Calculated properties

| crystal | symmetry | case | theory | result |
|---|---|---|---|---|
| nickel | Fm-3m | B_i diffusion, FM order, highest TS for 3D diffusion, CN(B–Ni) = 6 | RPBE | ħω of B (softer of two modes perpendicular to the path, fixed host) 47 meV; higher B vibrational frequency ħω normal to the jump path in a rigid host lattice 118 meV |
| dititanium nitride | P4_2/mnm | interstitial boron atom, lowest-energy site, B coordinated by 6 Ti and 2 N | r2SCAN | B vibrational energy ħω (lowest of three modes, frozen host lattice) 54 meV; second-lowest of the three local vibrational mode energies of B (host atoms fixed) 77 meV; highest B vibrational frequency ħω in the rigid-lattice approximation 99 meV |
| zirconium disilicide | Cmcm | B trapped at a vacancy of Si, minimum-energy V_Si site, B neighbors: 2 Si | r2SCAN | B vibrational energy ħω (lowest of three modes, frozen host lattice) 41 meV; second-lowest of the three local vibrational mode energies of B (host atoms fixed) 48 meV; highest B vibrational frequency ħω in the rigid-lattice approximation 68 meV |